Calculated properties

Q: What does PBEsol ΔSCF on r2SCAN geometries give for an Ag interstitial in α-alumina (space group R-3c) (charge +1, atom: O with 4 Al at 1.89 to 2.12 Å and 1 Ag at 2.18 Å, 2.2 Å from the defect) (remark: such values missed their lab check; metastable, as the same atoms form a lower defect)?
A: The change in oxygen 1s binding energy from its perfect-crystal value is 0.15 eV.

Q: What does PBE0-D3(BJ)//ωB97X-D3(BJ) give for gaseous ZrO (name: zirconium monoxide) (remark: a ground state's spin is unsure)?
A: The adiabatic electron affinity (AEA) is 1.13 eV.

Q: What does ωB97X-D3(BJ) give for the product complex of the gas-phase ligand exchange GaF3 + SiCl4 → GaClF2 + SiCl3F (singlet)?
A: The molar entropy at 298 K and 1 bar referenced to the isolated reactants is -130.3 J/(mol K) and the Hirshfeld fragment charge (first reactant) is -0.12 e.

Q: What does rev-vdW-DF2 give for InMe3 adsorbed on bare Cu(110) (coverage 0.93 per nm², reacted: split into InCH3 (on Cu) and 2 × CH3 (on Cu), 2 In-C bonds opened)?
A: The shortest In-Cu bond length between adsorbate and surface is 2.69 Å.

Task: estimate the r2SCAN meta-GGA result for an O atom (bonded to 2 Ga and 1 Zn; 2.88 Å from the defect) at an O vacancy (charge +2; the missing O was bonded to 1 Ga and 3 Zn; nearest metals Zn at 2.2 Å, Zn at 2.4 Å, Zn at 2.8 Å, Ga at 2.9 Å and Ga at 3.1 Å) in gallium zinc oxide (amorphous, 1 Ga per 5 Zn) (remark: not checked against measurements; a learned potential made the glass; includes a lasting rearrangement of the glass; without the cell's charged background, about 0.2 eV higher per unit of positive charge; with the core hole its sign may differ).
Answer: initial-state O 1s core-level binding energy shift relative to the O average in the defect-free film 0.27 eV and O 1s binding energy shift in the initial-state approximation, relative to the same atom without the defect 0.25 eV

Q: What does r2SCAN meta-GGA give for an ordered alloy with Mg on 1 of 8 Ga sites in GaN (space group P63mc) (wurtzite structure, neutral Ga7MgN8 cell of symmetry P3m1, in tension along [0001], other stresses relaxed) (remark: run without spin, though a magnetic state lies lower at the highest stress)?
A: The volume change at 1% tensile strain is 0.5 %, the volume change at 2.5% tensile strain is 1.3 %, the volume change at 5% tensile strain is 2.9 %, the volume change at 7.5% tensile strain is 4.6 %, the volume change at 10% tensile strain is 6.5 % and the volume change at 12.5% tensile strain is 8.6 %.

Task: estimate the CCSD(T)//ωB97X-D3(BJ) result for the gas-phase protolysis HfFI3 + HI → HfI4 + HF (remark: the same calculation in ωB97M-V missed its lab check on transition metals' reaction enthalpies).
Answer: enthalpy of reaction at 298 K 27.7 kJ mol⁻¹

Q: What does r2SCAN+rVV10//rev-vdW-DF2 give for the reaction SiH(CH3)3* → Si(CH3)3* + H* on Ru(0001) precovered with 9.8 O per nm² (1.02 nm² cell) (remark: the same calculation in rev-vdW-DF2 missed its lab check on clean surfaces' barriers)?
A: The barrier height from the adsorbed reactant to the transition state is 0.22 eV.

Q: What does PBEsol ΔSCF on r2SCAN geometries give for Ga incorporated on the Al sublattice neighboring Ge incorporated on the Al sublattice in aluminum nitride (charge -1, atom: Ga with 4 N at 1.94 to 1.96 Å, part of the defect) (remark: such values missed their lab check, which had only other elements)?
A: The Ga 2p core-level binding energy shift relative to substitutional Ga on the Al site in charge state 0 is -0.35 eV.

Task: estimate the HSE06 hybrid DFT result for N incorporated on the O sublattice neighboring N incorporated on the O sublattice in anatase (titanium dioxide) (charge +1, spin 1/2, about Cs symmetry, nucleus: Ti with 5 O at 1.93 to 2.01 Å and 1 N at 2.05 Å, 2.05 Å from the atom with the most spin) (remark: hardly checked against measurements for such a metal; this charge is never the stable one; the orbital term is left out, and may be large).
Answer: A_dip(⁴⁷Ti) (A∥ = A_iso + 2A_dip) 2.58 MHz

Task: estimate the ωB97X-D3(BJ) result for the MoBr4 + SiH2I2 → MoBr3I + SiH2BrI TS (ligand exchange, gas phase) (triplet PES).
Answer: r(Mo–Br) for the bond being broken 2.63 Å, Mayer bond order for the Mo-Br bond being cleaved 0.59, r(Si–I) for the bond being broken 2.69 Å, Mayer bond order for the Si-I bond being cleaved 0.65, distance between the Mo and I atoms of the bond being made 2.62 Å and forming-bond Mo-I Mayer BO 0.93

Q: What does r2SCAN meta-GGA give for an O atom (bonded to 2 In and 2 Zn; 3.46 Å from the defect) at an O vacancy with one H 3.3 Å away (charge -1; as H on metal; the missing O was bonded to 2 In and 2 Zn; the metals nearest to the vacant site are In at 1.6 Å, Zn at 1.8 Å, Zn at 2.0 Å, Zn at 2.3 Å and Zn at 3.6 Å) in amorphous In-Ga-Zn-O (In:Ga:Zn = 5:1:6) (remark: such values missed their lab check; a learned potential made the glass; it may ionize in a larger cell; metals trap two of the electrons, and in HSE06 such forms are almost never as stable as charge +1)?
A: The ¹⁷O quadrupole coupling constant (C_Q) is 3.66 MHz and the asymmetry parameter of the nuclear quadrupole interaction is 0.58.